Computed values

r2SCAN meta-GGA run on BiCdBF₁₀ (space group P2₁/c) finished: energy above the ground-state hull = 0.0 meV per atom, cohesive energy (E_coh) = 3.87 eV/atom, mass per unit volume = 4.92 g/cm^3, ΔEf with SOC = -2.418 eV/atom
r2SCAN meta-GGA run on Cu₂ScP₂ (space group P3̄m1) finished: real part of the relative permittivity at 633 nm = 4.1, imaginary part of the relative permittivity at 633 nm = 9.1
r²SCAN+rVV10 run on LaPb₂TlSe₄ (space group P2/m) finished: density of states effective mass for electrons = 1.3 m_e, electron effective density of states (Nc) at 300 K = 3.8e+19 per cm³, energy distance from the lowest conduction band to the next = 0.09 eV, mh* = 0.26 m_e, mdh* = 0.26 m_e, valence-band effective DOS at 300 K = 3.4e+18 per cm³
r2SCAN meta-GGA run on V₂ZnCuO₇ (space group C2) finished: calculated Eg^dir = 1.36 eV
r2SCAN meta-GGA run on AmTh₂O₆ (space group P3̄m1) finished: V/N = 14.1 Å^3/atom
r²SCAN+rVV10 run on CsBiGeCl6 (space group P312) finished: energy above the ground-state hull = 69 meV per atom, cohesive energy (E_coh) = 3.07 eV/atom, mass per unit volume = 3.27 g/cm^3, ΔEf with SOC = -1.323 eV/atom
r2SCAN meta-GGA run on La4NiSb (space group P21/m) finished: La 5d projected DOS at the Fermi level (states/eV per La atom) = 0.85, La 4f projected DOS at the Fermi level (states/eV per La atom) = 0.085, Ni 3d projected DOS at the Fermi level (states/eV per Ni atom) = 0.20, Sb 5s projected DOS at the Fermi level (states/eV per Sb atom) = 0.015, Sb 5p projected DOS at the Fermi level (states/eV per Sb atom) = 0.10
r2SCAN meta-GGA run on ScMn3C2 (space group Amm2) finished: Sc 3d projected DOS at the Fermi level (states/eV per Sc atom) = 0.56, Mn 3d projected DOS at the Fermi level (states/eV per Mn atom) = 0.68, C 2p projected DOS at the Fermi level (states/eV per C atom) = 0.16
r²SCAN+U run on NpBa₃F₁₀ (space group Cmcm) finished: 2p orbital population per F atom (occupied states) = 5.7, DOS-weighted average of E − E_VBM over occupied F 2p states = -3.18 eV
r²SCAN+rVV10 run on EuBaPBr (space group R3m) finished: DOS at the Fermi level = 0.40 per eV per atom
r2SCAN meta-GGA run on Pt₄NiTa (space group Cmmm) finished: rigidity modulus = 90.7 GPa, Young's modulus (Y) = 243 GPa, Poisson coefficient = 0.34, mass per unit volume = 19 g/cm^3, inverse volume compressibility = 257 GPa, universal elastic anisotropy (AU) = 0.49
HSE06 hybrid DFT run on AlPtO₂ (space group P6₃/mmc) finished: calculated E_gap with SO coupling = 0.00 eV
HSE06 hybrid DFT run on TlIrMgH₆ (space group P312) finished: calculated VBM–CBM gap = 2.40 eV
r²SCAN+rVV10 run on BiCdInS4 (space group Imma) finished: average electron effective mass = 0.25 m_e
HSE06 hybrid DFT run on SnScAgSeS₂ (space group Cmcm) finished: calculated VBM–CBM gap = 1.34 eV
r2SCAN meta-GGA run on Ga₄ZnNi (space group I4/mcm) finished: real part of the relative permittivity at 633 nm = -7.5, imaginary part of the relative permittivity at 633 nm = 33
r2SCAN meta-GGA run on Cu₃PtSc₄ (space group R3̄m) finished: V/N = 17.1 Å^3/atom
r2SCAN meta-GGA run on V₂CaK₂O₇ (space group P1̄) finished: density of states effective mass for electrons = 14 m_e, electron effective density of states (Nc) at 300 K = 1.4e+21 per cm³, energy distance from the lowest conduction band to the next = 0.00 eV, mh* = 8.9 m_e, mdh* = 8.9 m_e, valence-band effective DOS at 300 K = 6.7e+20 per cm³
r²SCAN+rVV10 run on RbN₂H₆Cl (space group Ibam) finished: 4p orbital population per Rb atom (occupied states) = 6.0, DOS-weighted average of E − E_VBM over occupied Rb 4p states = -9.01 eV, 2p orbital population per N atom (occupied states) = 4.4, DOS-weighted average of E − E_VBM over occupied N 2p states = -3.58 eV, 1s orbital population per H atom (occupied states) = 0.5, DOS-weighted average of E − E_VBM over occupied H 1s states = -5.47 eV
r2SCAN meta-GGA run on Rh₆HfGe₄ (space group P6̄m2) finished: rigidity modulus = 72.6 GPa, Young's modulus (Y) = 195 GPa, Poisson coefficient = 0.34, mass per unit volume = 10.9 g/cm^3, inverse volume compressibility = 210 GPa, universal elastic anisotropy (AU) = 0.30
r²SCAN+rVV10 run on Ag₅Br₄Cl₂ (space group C2/m) finished: volume-normalised absorption cross-section of a small spherical particle in water over 400–700 nm = 1.8 μm²/μm³, volume-normalised absorption cross-section of a small spherical particle in water over 700–1350 nm = 7.6 μm²/μm³
r²SCAN+rVV10 shifted to the HSE06 gap run on CaAgPuCl6 (space group P-31c) finished: static refractive index n(0) = 1.75, ε_inf = 3.06, n(589 nm) = 1.77, zero-frequency electronic birefringence Δn(0) = 0.040, birefringence Δn at 589 nm = 0.043, Abbe coefficient = 44
r2SCAN meta-GGA run on CoMnYSi₂ (space group I4̄m2) finished: magnetization M = 0.69 μB per atom
r2SCAN meta-GGA run on SnMnNb₆ (space group Pm3̄) finished: CIELAB lightness L* = 83, a* coordinate in CIELAB color space = 2, CIELAB b* = 4, CIELAB chroma = 4